First-principles data

When orthorhombic Cd2SeSO8 [Amm2] (biaxial ε∥ = +0.8%, (001) plane) is calculated with GLLB-SC, the computed lowest direct bandgap is 4.514 eV.

We ran SCAN on hexagonal AuYO2 [P63/mmc] (biaxial ε∥ = +3%, (0001) plane) and found that its computed lowest direct bandgap is 2.954 eV.